Simulation summary

## AlHBr surface species on an Al$_{3}$Ti(110) slab with aluminum termination
RPBE//rev-vdW-DF2 results
remark: the same calculation in rev-vdW-DF2 missed its lab check
formation energy using bulk aluminum and the gas-phase HBr molecule as references: -1.58 eV

## amorphous In-Ga-Zn-O (In:Ga:Zn = 3:2:1), O atom (bonded to 3 In; 3.57 Å from the defect) at an O vacancy holding two H (charge +2; as one H on metal and a hydroxyl; the missing O was bonded to 2 In, 1 Ga and 1 Zn; nearest metals Ga at 1.9 Å, Zn at 2.4 Å, In at 2.7 Å, In at 3.0 Å and In at 3.7 Å)
LAK on r²SCAN geometries results
remark: such values missed their lab check; a learned potential made the glass
¹⁷O C_Q: 3.96 MHz

## SiMe3(NH2) adsorbed on hydroxylated α-Al2O3(0001), with 15.3 bridging OH per nm², molecular adsorption, coverage 0.73 nm⁻²
RPBE-D3//r²SCAN+rVV10 results
remark: not checked against measurements
E$_{slab}$+ads − E$_{slab}$ − E$_{ads}$,free: -0.74 eV

## gaseous Si(CF3)Cl2, name: dichloro(trifluoromethyl)silicon
binary-encounter-Bethe (BEB) theory on Hartree-Fock orbitals with an ωB97M-V threshold results
remark: not checked against measurements
maximum total ionisation cross section by electron impact: 12.1 Å²
electron kinetic energy at the ionisation cross-section peak (E$_{peak}$): 88 eV

## Cu in place of one Ni atom 0.7 Å below the Ni-terminated δ-Ni2Si(100) surface, axes b < a < c
BEEF-vdW on rescaled rev-vdW-DF2 geometries results
remark: the same calculation in rev-vdW-DF2 missed its lab check on pure metals
E$_{seg}$ (vs. equivalent site 3.8 Å deep, negative when this site is preferred): -0.43 eV

## hexagonal Zn in P6$_{3}$/mmc, cubic stacking inclusion, four layers thick, on (0001), both interfaces combined
r2SCAN results
remark: rough
expansion normal to the fault plane: 0.06 Å

## 4H-CSi, point defect Va$_{\mathrm{C}}$, C_k site, net magnetic moment 0 μB when the charge is 0 and 1 μB when it is -1
r2SCAN results
remark: a lower electronic state was found; one charge is never the lowest (negative U); such energies were too low in their lab check
vertical photoionisation energy for electron release from charge state -1: 1.05 eV
vertical photoluminescence energy for hole capture at charge -1: 1.56 eV

## CH3C(O)CC(CH2)O adsorbed on Ir(211)
rev-vdW-DF2 results
shortest interfacial C–Ir bond, adsorbate C to surface Ir: 2.05 Å
shortest interfacial O–Ir bond, adsorbate O to surface Ir: 2.08 Å
max. C-C bond length (adsorbate): 1.50 Å
d_C–O of the adsorbed species: 1.28 Å